DFT results

ZrInTe in #139 / r²SCAN / cell parameter a 4.053 angstrom / lattice constant c 17.68 angstrom / crystallographic density Dx 7.631 g/cm3 / ⟨dNN⟩ 2.980 angstrom / shortest interatomic distance 2.866 angstrom
HfSeTe in C2/m / OFR2 / N(E) within ~0.2 eV of EF 0.072 states/eV per atom
Sr₃Au₂Ga₄ in #12 / SCAN+rVV10 / calculated band gap 0.00 eV
Ca₂RhAgN in #123, neutral Ag monovacancy (VAg), 30-atom cell, chemical potentials of the pure elements / SCAN+rVV10 (remark: doubtful: it includes the strain energy of another functional's geometry) / ΔEf 0.54 eV
Hf₃Pt₂PdZnIn₂ in #8, neutral Pd on the Hf site (PdHf) (6-fold site), 27-atom simulation cell / GGA-PBEsol (remark: doubtful: it relaxed to a cell whose proportions differ from the given one's by over 8%) / N(E) within ~0.4 eV of EF 0.499 states/eV per atom
Si₄C in #44 / r2SCAN+rVV10 / N(E) within ~0.4 eV of EF 0.057 states/eV per atom
ordered ZrPdAgIn₀.₅Al₀.₅ in #115, neutral In monovacancy (VIn), 32-atom simulation cell / WC / N(E) within ~0.4 eV of EF 0.503 states/eV per atom
Ca₂Bi₂Se₅ in #164, Cd on the Bi site (CdBi), 1 in every 8 substituted / LDA (remark: doubtful: it includes the strain energy of another functional's geometry) / substitutional energy 0.75 eV
CrFeCoGa in #216 / PBEsol+DMFT / max. long-lived d moment (PM state) 1.559 μB / largest instantaneous d-shell magnetic moment 2.441 μB / quasi-particle mass in units of the bare band mass 2.530
HfWSi in #62, Ge on the Si site (GeSi), 1 in every 8 substituted / GGA-PBEsol / substitutional energy 0.54 eV
Zr2TiVTe8 in C2/m / r2SCAN+rVV10 / N(E) within ~0.4 eV of EF 0.394 states/eV per atom / spin polarization around the Fermi energy 37.19 % / highest spin magnetic moment among all atomic sites 1.777 μB
Ca2MgO3 in P-3m1, Ga substituting for Mg, 1 in 4 / GGA-PBEsol (remark: doubtful) / net spin magnetic moment per cell 0.125 μB / highest spin magnetic moment among all atomic sites 0.037 μB